DFT results

NbO6ScSr2 in I4/m, No. 87 was studied in r2SCAN, where its a-axis length equals 5.674 angstrom, its lattice parameter c equals 8.172 angstrom, its density equals 5.165 g/cc, its mean NN distance equals 2.123 angstrom, its shortest bond length from Sr to its first coordination sphere equals 2.611 angstrom and its maximum first-shell Sr–neighbour separation r_max equals 2.837 angstrom.